Calculations on intermetallic AuCu4Mg3Zn (#42) with WC (remark: doubtful: it includes the strain energy of another functional's geometry) yield an energy of mixing ΔE_mix (reference states: AuCu4Zn4 and AuCu4Mg4, both in space group I4/mmm) of -10.95 meV atom⁻¹.